pristine Mo(110), full inhibitor layer of butyl(dimethylamino)dimethylsilane (bound by SiMe2(nBu)(NMe2) → SiC8H20N* + ½ H2), in-plane cell area 1.54 nm², areal density of 2.0 molecules/nm²; r2SCAN+rVV10; diameter of the widest opening once the most weakly held molecule is removed 3.0 Å; fraction of the surface covered by the molecules' van der Waals spheres 0.95; diameter of the widest opening 1.3 Å; mean height of the molecules' top atoms above the surface 6.8 Å
bare TiN(100), full inhibitor layer of 3-hexyne (bound by hexyne → C6H9* + ½ H2), 1.78 nm² cell, 2.8 molecules per nm²; r2SCAN+rVV10 (remark: its electronic state is in doubt); diameter of the widest opening once the most weakly held molecule is removed 4.6 Å; fraction of the surface covered by the molecules' van der Waals spheres 0.89; diameter of the widest opening 1.5 Å; mean height of the molecules' top atoms above the surface 5.1 Å
bare NiSi(010), in the setting Pnma, whose b is the shortest axis, full inhibitor layer of butanethiol (bound by BuSH → C4H9S* + H*), 1.13 nm² cell, 4.4 molecules per nm²; r2SCAN+rVV10 (remark: the slab has a lower form); diameter of the widest opening once the most weakly held molecule is removed 1.0 Å; fraction of the surface covered by the molecules' van der Waals spheres 0.97; diameter of the widest opening 0.8 Å; mean height of the molecules' top atoms above the surface 7.1 Å
(0001)-oriented wurtzite ZnO with a hydroxyl-terminated surface carrying 5.6 bridged OH groups/nm², full inhibitor layer of aniline (bound by aniline + OH* → C6H6N* + H2O), in-plane cell area 1.44 nm², areal density of 4.9 molecules/nm²; r2SCAN+rVV10 (remark: the full layer is unfavourable at 200 °C and 100 Pa); diameter of the widest opening once the most weakly held molecule is removed 2.6 Å; fraction of the surface covered by the molecules' van der Waals spheres 0.99; diameter of the widest opening 0.8 Å; mean height of the molecules' top atoms above the surface 5.0 Å